Simulation summary

[TM] rhombohedral potassium calcium bromide (KCaBr3) in R-3, (10-11) slab, 12.5-Å-thick slab: ionisation energy = 6.19 eV
[GGA-PBEsol] monoclinic Pt2SnSb3 in Pm, lead atom occupying an antimony lattice site (PbSb) (site 3 of 3), Pb doping level: 8.33%: near-Fermi-level density of states (DOS, window half-width ≈ 0.4 eV) = 0.294 states/eV per atom
[GGA-PBEsol] monoclinic Na2Cu2ZrS4 in C2/m, (010) slab, 7.4-Å-thick slab: ionisation energy = 4.77 eV
[r²SCAN] rhombohedral Mn2Cr3FeO8 in R-3m, neutral iron-on-chromium antisite (FeCr), 28-atom cell, μ_i = μ_i(pure element): formation enthalpy = 1.99 eV
[r2SCAN+rVV10] Pb4CdSe2STe2 in Cm (remark: doubtful: it includes the strain energy of another functional's geometry): Pb4CdSe3Te2–Pb4CdS3Te2 mixing energy (R-3m endmembers as reference) = 1.681 meV atom⁻¹
[GGA-PBEsol] orthorhombic magnesium telluride (MgTe) in Pmmn, (010) slab, 21.0-Å-thick slab: ionisation energy = 5.77 eV
[HISS] monoclinic Lu5Ir2 in C2/c, (001) slab, 3.5-Å-thick slab: computed VBM–CBM gap = 0.00 eV
[r²SCAN] monoclinic ZrTa2Ru4Ga in C2/m: mean separation ⟨d⟩ between tantalum and its 8 closest neighbors = 2.721 Å
[PET-OMat-S (machine-learned potential)] cubic Ti2CoCu in Fm-3m: Voigt–Reuss–Hill shear modulus = 29.85 GPa, Young's modulus (Voigt–Reuss–Hill average) = 83.83 GPa, c11 = 168.8 GPa, c12 = 134.7 GPa, c44 = 43.45 GPa, ν (Hill average) = 0.404
[GGA-PBEsol] PbPdO2 in Imma, Cr substituting for Pd, 1 in 8: near-Fermi-level density of states (DOS, window half-width ≈ 0.4 eV) = 0.159 states/eV per atom, spin polarization ratio near the Fermi energy = 24.79 %, total spin magnetic moment of the cell = 3.681 Bohr magnetons, largest atomic spin magnetic moment = 2.712 Bohr magnetons
[SevenNet-l3i5 (machine-learned potential)] triclinic ordered MgPbTe0.25S0.75Se in P1: enthalpy of formation = -0.84 eV per atom
[vdW-DF-C09] CaTaIr in P4/nmm, (101) surface, 3.7 Å film: workfunction = 3.11 eV
[r²SCAN] monoclinic lutetium orthosilicate (Lu2SiO5) in P2_1/c, cerium atom occupying a lutetium lattice site (CeLu) (site 2 of 2), site fraction 1/8: total spin magnetic moment of the cell = 1 Bohr magnetons, largest atomic spin magnetic moment = 0.923 Bohr magnetons
[r²SCAN] CaNiSi2, (11-20)-oriented film, film thickness ~8 Å, plane indexed on the ordered lattice, La replacing the outermost Ca atoms: near-Fermi-level density of states (DOS, window half-width ≈ 0.2 eV) = 0.393 states/eV per atom
[HSE] triclinic ordered In0.25Ga0.75P0.25As0.75 in P1, (010) slab, 8.1-Å-thick slab: average nearest-neighbor distance ⟨d_NN⟩ = 2.420 Å, separation of the film's two opposite outermost atomic planes = 6.909 Å, minimum interatomic distance = 2.342 Å
[PBEsol+D3] monoclinic Ag2ZnSiO4 in Pc: computed largest E_g near the Fermi energy = 0.605 eV, computed highest occupied to lowest unoccupied eigenvalue gap = 0.605 eV